{"compound": "single adatom of Ru on Cu(111) with one quarter of its top-layer sites taken by Zr", "method": "transition-state theory on PBEsol with r2SCAN+rVV10's prefactor", "remark": "not checked against measurements; the adatom is metastable, as it's lower once it enters or rearranges the surface; the added element's arrangement is assumed", "adatom hop rate per path along the easy diffusion direction at 25 °C [s⁻¹]": 4.2e+06, "adatom hop rate per path along the easy diffusion direction at 100 °C [s⁻¹]": 5.8e+07, "adatom hop rate per path along the easy diffusion direction at 250 °C [s⁻¹]": 1.2e+09, "adatom hop rate per path along the easy diffusion direction at 400 °C [s⁻¹]": 6.2e+09}
{"compound": "a single Cu adatom on one layer of pseudomorphic Ir on Rh(111)", "method": "transition-state theory on PBEsol", "remark": "not checked against measurements; the added element's arrangement is assumed", "adatom hop rate per path along the easy diffusion direction at 25 °C [s⁻¹]": 5.5e+09, "adatom hop rate per path along the easy diffusion direction at 100 °C [s⁻¹]": 1.8e+10, "adatom hop rate per path along the easy diffusion direction at 250 °C [s⁻¹]": 7.2e+10}
{"compound": "isolated W adatom on W(110) with in-surface Pd at a concentration of 1/4 ML", "method": "transition-state theory on RPBE with r2SCAN+rVV10's prefactor", "remark": "not checked against measurements; the added element's arrangement is assumed", "adatom hop rate per path along the easy diffusion direction at 25 °C [s⁻¹]": 8.1e-14, "adatom hop rate per path along the easy diffusion direction at 100 °C [s⁻¹]": 1e-08, "adatom hop rate per path along the easy diffusion direction at 250 °C [s⁻¹]": 0.0066, "adatom hop rate per path along the easy diffusion direction at 400 °C [s⁻¹]": 11}
{"compound": "a single Cu adatom on Co(0001) with a quarter monolayer of C", "method": "transition-state theory on r2SCAN+rVV10 with RPBE's prefactor", "remark": "not checked against measurements; the added element's arrangement is assumed", "adatom hop rate per path along the easy diffusion direction at 25 °C [s⁻¹]": 7.4, "adatom hop rate per path along the easy diffusion direction at 100 °C [s⁻¹]": 1600, "adatom hop rate per path along the easy diffusion direction at 250 °C [s⁻¹]": 700000, "adatom hop rate per path along the easy diffusion direction at 400 °C [s⁻¹]": 2.1e+07}
{"compound": "O adatom on bare GaN(10-10)", "method": "transition-state theory on HSE06//r2SCAN+rVV10 with r2SCAN+rVV10's prefactor", "remark": "the same calculation in r2SCAN+rVV10 missed its lab check on barriers", "adatom hop rate per path along the easy diffusion direction at 25 °C [s⁻¹]": 4.2e-08, "adatom hop rate per path along the easy diffusion direction at 100 °C [s⁻¹]": 0.00062, "adatom hop rate per path along the easy diffusion direction at 250 °C [s⁻¹]": 36, "adatom hop rate per path along the easy diffusion direction at 400 °C [s⁻¹]": 16000}
{"compound": "single Mo atom adsorbed on Ti(0001)", "method": "transition-state theory on PBEsol", "remark": "the same calculation in r2SCAN+rVV10 missed its lab check on barriers; the search for paths was incomplete; a saddle lies slightly off the traced path; a lower route may have been missed; the program warned about an electronic state; functionals disagree on its spin", "adatom hop rate per path along the easy diffusion direction at 25 °C [s⁻¹]": 2.4e+08, "adatom hop rate per path along the easy diffusion direction at 100 °C [s⁻¹]": 1.4e+09, "adatom hop rate per path along the easy diffusion direction at 250 °C [s⁻¹]": 1.1e+10, "adatom hop rate per path along the easy diffusion direction at 400 °C [s⁻¹]": 3.4e+10}
{"compound": "single Al adatom on θ-TaN(0001), with a full layer of NH in the places of the next N", "method": "transition-state theory on RPBE", "remark": "the same calculation in r2SCAN+rVV10 missed its lab check on barriers; an idealized termination; the prefactor is assumed, and may be tenfold off", "adatom hop rate per path along the easy diffusion direction at 25 °C [s⁻¹]": 3.1, "adatom hop rate per path along the easy diffusion direction at 100 °C [s⁻¹]": 1100, "adatom hop rate per path along the easy diffusion direction at 250 °C [s⁻¹]": 1.1e+06, "adatom hop rate per path along the easy diffusion direction at 400 °C [s⁻¹]": 5e+07}
{"compound": "a single Mo adatom on one layer of pseudomorphic Rh on Ru(0001)", "method": "transition-state theory on r2SCAN+rVV10", "remark": "not checked against measurements; the added element's arrangement is assumed", "adatom hop rate per path along the easy diffusion direction at 25 °C [s⁻¹]": 3200, "adatom hop rate per path along the easy diffusion direction at 100 °C [s⁻¹]": 210000, "adatom hop rate per path along the easy diffusion direction at 250 °C [s⁻¹]": 2.5e+07, "adatom hop rate per path along the easy diffusion direction at 400 °C [s⁻¹]": 3.6e+08}
{"compound": "a single Cu adatom on Ni(111)", "method": "transition-state theory on r2SCAN+rVV10 with RPBE's prefactor", "remark": "this method missed its lab check on barriers; only a scale, as the barrier is under 3 kT", "adatom hop rate per path along the easy diffusion direction at 100 °C [s⁻¹]": 1.2e+11, "adatom hop rate per path along the easy diffusion direction at 250 °C [s⁻¹]": 2.6e+11, "adatom hop rate per path along the easy diffusion direction at 400 °C [s⁻¹]": 4e+11}
{"compound": "Mo adatom on a pseudomorphic monolayer of W on Mo(110)", "method": "transition-state theory on PBEsol with r2SCAN+rVV10's prefactor", "remark": "not checked against measurements; the added element's arrangement is assumed", "adatom hop rate per path along the easy diffusion direction at 25 °C [s⁻¹]": 0.17, "adatom hop rate per path along the easy diffusion direction at 100 °C [s⁻¹]": 73, "adatom hop rate per path along the easy diffusion direction at 250 °C [s⁻¹]": 71000, "adatom hop rate per path along the easy diffusion direction at 400 °C [s⁻¹]": 3.2e+06}
{"compound": "lone copper adatom on a pseudomorphic Ru monolayer film on Ir(111)", "method": "transition-state theory on PBEsol with r2SCAN+rVV10's prefactor", "remark": "not checked against measurements; the added element's arrangement is assumed", "adatom hop rate per path along the easy diffusion direction at 25 °C [s⁻¹]": 7.9e+09, "adatom hop rate per path along the easy diffusion direction at 100 °C [s⁻¹]": 2.5e+10, "adatom hop rate per path along the easy diffusion direction at 250 °C [s⁻¹]": 9e+10}
{"compound": "a single Ir adatom on Si(111), with one F on each top Si atom", "method": "transition-state theory on PBEsol with r2SCAN+rVV10's prefactor", "remark": "the same calculation in r2SCAN+rVV10 missed its lab check on barriers; it lies within the top layers, so is no ordinary adatom; an idealized termination", "adatom hop rate per path along the easy diffusion direction at 25 °C [s⁻¹]": 3.9e-26, "adatom hop rate per path along the easy diffusion direction at 100 °C [s⁻¹]": 1.5e-18, "adatom hop rate per path along the easy diffusion direction at 250 °C [s⁻¹]": 6.2e-10, "adatom hop rate per path along the easy diffusion direction at 400 °C [s⁻¹]": 3.8e-05}
{"compound": "Ir/graphene (single adatom)", "method": "transition-state theory on rev-vdW-DF2 with r2SCAN+rVV10's prefactor", "remark": "the same calculation in r2SCAN+rVV10 missed its lab check on barriers; only a scale, as the barrier is under 3 kT", "adatom hop rate per path along the easy diffusion direction at 25 °C [s⁻¹]": 3e+11, "adatom hop rate per path along the easy diffusion direction at 100 °C [s⁻¹]": 4.1e+11, "adatom hop rate per path along the easy diffusion direction at 250 °C [s⁻¹]": 5.6e+11, "adatom hop rate per path along the easy diffusion direction at 400 °C [s⁻¹]": 6.8e+11}
{"compound": "single adatom of Pb on a one-layer-thick MoS2 sheet", "method": "transition-state theory on PBEsol", "remark": "the same calculation in r2SCAN+rVV10 missed its lab check on barriers; the prefactor is assumed, and may be tenfold off", "adatom hop rate per path along the easy diffusion direction at 25 °C [s⁻¹]": 2.4e+11}
{"compound": "Os(0001) with a single Os adatom", "method": "transition-state theory on r2SCAN+rVV10", "remark": "this method missed its lab check on barriers", "adatom hop rate per path along the easy diffusion direction at 25 °C [s⁻¹]": 0.58, "adatom hop rate per path along the easy diffusion direction at 100 °C [s⁻¹]": 220, "adatom hop rate per path along the easy diffusion direction at 250 °C [s⁻¹]": 180000, "adatom hop rate per path along the easy diffusion direction at 400 °C [s⁻¹]": 7.8e+06}
{"compound": "Ag adatom on bare AlN(10-10)", "method": "transition-state theory on r2SCAN+rVV10", "remark": "this method missed its lab check on barriers", "adatom hop rate per path along the easy diffusion direction at 25 °C [s⁻¹]": 8.6e+07, "adatom hop rate per path along the easy diffusion direction at 100 °C [s⁻¹]": 6.5e+08, "adatom hop rate per path along the easy diffusion direction at 250 °C [s⁻¹]": 6.5e+09, "adatom hop rate per path along the easy diffusion direction at 400 °C [s⁻¹]": 2.3e+10}
{"compound": "one ruthenium atom adsorbed on the bare (0001) face of β-phase Si3N4", "method": "transition-state theory on rev-vdW-DF2 with r2SCAN+rVV10's prefactor", "remark": "the same calculation in r2SCAN+rVV10 missed its lab check on barriers; assumes that the spin changes freely along the path; the surface is metastable, as it has a lower form", "adatom hop rate per path along the easy diffusion direction at 25 °C [s⁻¹]": 5.5e-25, "adatom hop rate per path along the easy diffusion direction at 100 °C [s⁻¹]": 1.4e-17, "adatom hop rate per path along the easy diffusion direction at 250 °C [s⁻¹]": 3.9e-09, "adatom hop rate per path along the easy diffusion direction at 400 °C [s⁻¹]": 0.00019}
{"compound": "single Cu adatom on monolayer h-BN", "method": "transition-state theory on HSE06//r2SCAN+rVV10 with r2SCAN+rVV10's prefactor", "remark": "the same calculation in r2SCAN+rVV10 missed its lab check on barriers; only a scale, as the barrier is under 3 kT", "adatom hop rate per path along the easy diffusion direction at 25 °C [s⁻¹]": 1.1e+11, "adatom hop rate per path along the easy diffusion direction at 100 °C [s⁻¹]": 1.9e+11, "adatom hop rate per path along the easy diffusion direction at 250 °C [s⁻¹]": 3.7e+11, "adatom hop rate per path along the easy diffusion direction at 400 °C [s⁻¹]": 5.4e+11}